First-principles data

According to r2SCAN+rVV10, the etch step (*N)3Si(NH2) + H2O(g) → (*N)3Si(OH) + NH3(g) (H2O replacing NH2) on β-phase Si3N4 (10-10) surface functionalized with NH2 at 4.5 groups/nm² and NH at 4.5 groups/nm² (in-plane cell area of 1.32 nm²) (remark: not checked against measurements) has a ΔE_ads prior to reaction (< 0 when bound) of -0.59 eV, a reaction energy from separated reactants to separated products of -0.66 eV, a reaction energy from separated reactants to separated products at the most favorable site found of -0.79 eV, a reaction energy ΔE_r (free reactants to adsorbed products, desorption excluded) of -1.08 eV and a desorption energy of the gas-phase product of 0.42 eV. At the r2SCAN+rVV10 level, the reaction SiCl2(g) + H* → SiHCl2* (insertion in a surface bond) at a surface Si atom on H-covered Si(001)-2×1, strained by −1.5% in its plane (2.29 nm² cell) (remark: not checked against measurements) shows an adsorption energy of the reactant before it reacts (negative values mean binding) of -0.59 eV and a reaction energy with the separated reactants as the zero of energy, to the product of -2.01 eV.